DFT results

| Crystal | Space group | System | Method | Remark | Result |
|---|---|---|---|---|---|
| Al₃Sc (scandium trialuminide) | Pm-3m | L1_2, 4 GPa constant pressure, tensile load along [100], other stress components relaxed, stress and strain referenced to the state under pressure | r²SCAN | past the first instability in r2SCAN | lateral strain ε_lat normal to the plane containing the load axis and [010] at 15% longitudinal tensile strain -2.3 %; lateral strain ε_lat normal to the plane containing the load axis and [010] at 17.5% longitudinal tensile strain -2.6 %; lateral strain ε_lat normal to the plane containing the load axis and [010] at 20% longitudinal tensile strain -2.9 %; lateral strain ε_lat normal to the plane containing the load axis and [010] at 22.5% longitudinal tensile strain -3.0 %; lateral strain ε_lat normal to the plane containing the load axis and [010] at 25% longitudinal tensile strain -3.3 %; lateral strain ε_lat normal to the plane containing the load axis and [010] at 27.5% longitudinal tensile strain -3.5 % |
| Ti2N | P42/mnm | Cr migration by the vacancy mechanism, on Ti's site, paired with a vacancy of Ti | r²SCAN | this method missed its lab check | activation energy of diffusion at a fixed vacancy concentration 2.08 eV |